Bi2Ge3O9 in P63/m by r2SCAN -> hull distance 21 meV per atom, crystal binding energy relative to isolated atoms 4.63 eV per atom, mass per unit volume 6.16 g/cm³, spin-orbit-corrected formation energy per atom -1.581 eV per atom
monoclinic ZrO2 in No. 14, iron at an interstitial site (Fe_i), growth conditions giving the lowest defect formation energy by r2SCAN with HSE06 band edges (remark: further charges may be stable) -> formation energy E_f of the defect with charge +4 for a Fermi level at the top of the valence band -6.41 eV, formation energy E_f of the defect with charge +3 for a Fermi level at the top of the valence band -5.76 eV, formation energy E_f of the defect with charge +2 for a Fermi level at the top of the valence band -3.59 eV, formation energy E_f of the defect with charge +1 for a Fermi level at the top of the valence band -0.30 eV, formation energy E_f of the defect with charge 0 for a Fermi level at the top of the valence band 3.79 eV, formation energy E_f of the defect with charge -1 for a Fermi level at the top of the valence band 8.21 eV
(10-1) β-Gd2B4O9 surface, top layer BO, then O by r2SCAN -> γ_surf 0.8 J m⁻²
tetragonal Ga2Sr3O6 in No. 139, silicon-for-gallium substitution (Si_Ga), growth conditions giving the lowest defect formation energy by r2SCAN with HSE06 band edges -> defect formation energy at mid-gap 0.57 eV
(010) orthorhombic VTi3C3 surface in No. 63, top layer Ti, then Ti2C3 by r2SCAN -> γ_surf 1.9 J m⁻²
cubic AgBa2Sb in No. 225, carbon-for-antimony substitution (C_Sb), growth conditions giving the lowest defect formation energy by r2SCAN+rVV10 with HSE06 band edges -> defect formation energy at mid-gap 4.14 eV
(20-1) monoclinic ordered CuInSe1.5S0.5 surface in No. 5, top layer Se, then In, from the bulk band edges by r2SCAN -> ionization energy 5.1 eV
Ca2Hf7O16 in R-3, Li on Ca's site by DD-RSH-CAM -> transition level ε(+/2+) measured from the VBM 1.79 eV, transition level ε(+/2+) measured down from the CBM 5.31 eV, transition level ε(-/+) measured from the VBM 2.10 eV, transition level ε(-/+) measured down from the CBM 5.00 eV